DFT results

BaIr [P63/mmc] by GGA-PBE -> E_form -0.23 eV/atom
Cs3Mg(PH2)2(PO4) [P-1], ion: Mn2+ by r2SCAN+U, scaled to measurement -> photoluminescence (PL) emission energy of divalent manganese from r2SCAN with a Hubbard U correction 2.45 eV
LiScO2 (lithium scandate) [I4_1/amd] by HSE -> calculated direct gap Eg^dir 5.78 eV
KAlMo2O8 [P-3m1] by NEVPT2 -> Cr³⁺ ⁴T2 band energy 2.07 eV, ⁴A2→⁴T1(F) transition energy of Cr³⁺ 3.09 eV
Si: silicon with 1 As, 2 N and 1 H added, in charge state +1, structure 21ee03 by PBEsol -> E − E_start -0.38 eV
calcium magnesium orthosilicate olivine by an estimate of Eu²⁺'s light (r2SCAN+U ΔSCF and a learned potential's force constants, scaled to measurement) -> Eu²⁺ 5d-4f PL energy (est.) 1.98 eV
K3BO3 [P2_1/c] by HSE -> calculated direct gap Eg^dir 4.83 eV
CdRh2S4 [Fd-3m] by HSE -> calculated band-gap energy 1.95 eV
CdHfO3 (cadmium hafnate) [R-3] by HSE -> calculated band-gap energy 4.59 eV
BaPd2Si [Pmmn] by r²SCAN -> net magnetization 0.00 μB per atom
Sr2OI2 [Ibam] by r²SCAN -> E_form -2.40 eV/atom
Fe2TiSi [Fm-3m], (311) surface, no spin by r2SCAN+rVV10 -> specific surface energy 4.01 J/m^2
Ti3Pt2Bi2 [I4/mmm], (001) surface by r2SCAN+rVV10 -> specific surface energy 0.27 J/m^2
TmNi2In [Pmma] by r²SCAN -> E_form -0.49 eV/atom
CsIn(SeO3)2 [R-3m] by r²SCAN -> net magnetization 0.00 μB per atom
AgCoS2 [R3m] by r2SCAN+rVV10 -> calculated band-gap energy 0.73 eV